At the transition-state theory on RPBE with r²SCAN+rVV10's prefactor level, a single Cu adatom at an A step (with a square microfacet), with Zn in every second site of its edge, of Cu(111) (remark: the same calculation in r2SCAN+rVV10 missed its lab check on barriers; the added element's arrangement is assumed; the prefactor is assumed, and may be tenfold off) shows a rate constant k(25 °C) per path for descent of the step by the exchange mechanism of 1e+08 s⁻¹, a rate constant k(100 °C) per path for descent of the step by the exchange mechanism of 7.6e+08 s⁻¹, a rate constant k(250 °C) per path for descent of the step by the exchange mechanism of 7.2e+09 s⁻¹ and a rate constant k(400 °C) per path for descent of the step by the exchange mechanism of 2.5e+10 s⁻¹.
At the transition-state theory on r²SCAN+rVV10 level, Ir/Ir(111), single adatom at an A-type step with alternating Ir and Ti edge atoms (remark: this method missed its lab check on barriers; the added element's arrangement is assumed; the prefactor is assumed, and may be tenfold off) shows a rate constant k(25 °C) per path for descent of the step by the exchange mechanism of 7.1e+10 s⁻¹.
At the transition-state theory on PBEsol with r²SCAN+rVV10's prefactor level, a single Mo adatom at a close-packed step, with Sb in every second site of its edge, of Mo(110) (remark: the same calculation in r2SCAN+rVV10 missed its lab check on barriers; the adatom is metastable, as it's lower once it enters or rearranges the surface; the added element's arrangement is assumed; the prefactor is assumed, and may be tenfold off) shows a rate constant k(25 °C) per path for descent of the step by the exchange mechanism of 2.2e-10 s⁻¹, a rate constant k(100 °C) per path for descent of the step by the exchange mechanism of 5.6e-06 s⁻¹, a rate constant k(250 °C) per path for descent of the step by the exchange mechanism of 0.61 s⁻¹ and a rate constant k(400 °C) per path for descent of the step by the exchange mechanism of 380 s⁻¹.
At the transition-state theory on RPBE level, a single Co adatom at an A step (with a square microfacet) of Co(0001) (remark: the same calculation in r2SCAN+rVV10 missed its lab check on barriers; the prefactor is assumed, and may be tenfold off) shows a rate constant k(25 °C) per path for descent of the step by the exchange mechanism of 2.2e+06 s⁻¹, a rate constant k(100 °C) per path for descent of the step by the exchange mechanism of 3.6e+07 s⁻¹, a rate constant k(250 °C) per path for descent of the step by the exchange mechanism of 8.8e+08 s⁻¹ and a rate constant k(400 °C) per path for descent of the step by the exchange mechanism of 5.2e+09 s⁻¹.
At the transition-state theory on r²SCAN+rVV10 with PBEsol's prefactor level, an isolated Rh adatom at an Ru-alloyed B-type step edge on Rh(111) (Ru in alternate edge sites) (remark: this method missed its lab check on barriers; the slab's magnetism may be an artefact; the added element's arrangement is assumed; the prefactor is assumed, and may be tenfold off; only a scale, as the barrier is under 3 kT) shows a rate constant k(400 °C) per path for descent of the step by the exchange mechanism of 2e+11 s⁻¹.
According to transition-state theory on RPBE with PBEsol's prefactor, an isolated Ru adatom at the A step of stepped Ru(0001), the step having a square microfacet and Sn in every third edge site (remark: the same calculation in r2SCAN+rVV10 missed its lab check on barriers; the adatom is metastable, as it's lower once it enters or rearranges the surface; functionals disagree on its spin; the added element's arrangement is assumed; the prefactor is assumed, and may be tenfold off) has a rate constant k(25 °C) per path for descent of the step by the exchange mechanism of 120000 s⁻¹, a rate constant k(100 °C) per path for descent of the step by the exchange mechanism of 3.7e+06 s⁻¹, a rate constant k(250 °C) per path for descent of the step by the exchange mechanism of 1.9e+08 s⁻¹ and a rate constant k(400 °C) per path for descent of the step by the exchange mechanism of 1.7e+09 s⁻¹.
At the transition-state theory on RPBE level, a single Ti adatom at an A step (with a square microfacet) of Ni(111) (remark: the same calculation in r2SCAN+rVV10 missed its lab check on barriers; the prefactor is assumed, and may be tenfold off) shows a rate constant k(25 °C) per path for descent of the step by the exchange mechanism of 9.6e+09 s⁻¹, a rate constant k(100 °C) per path for descent of the step by the exchange mechanism of 3e+10 s⁻¹ and a rate constant k(250 °C) per path for descent of the step by the exchange mechanism of 1.1e+11 s⁻¹.
According to transition-state theory on PBEsol, a single Rh adatom at a close-packed step on vicinal Ta(110) (remark: the same calculation in r2SCAN+rVV10 missed its lab check on barriers; the prefactor is assumed, and may be tenfold off) has a rate constant k(25 °C) per path for descent of the step by the exchange mechanism of 0.0026 s⁻¹, a rate constant k(100 °C) per path for descent of the step by the exchange mechanism of 2.4 s⁻¹, a rate constant k(250 °C) per path for descent of the step by the exchange mechanism of 5800 s⁻¹ and a rate constant k(400 °C) per path for descent of the step by the exchange mechanism of 440000 s⁻¹.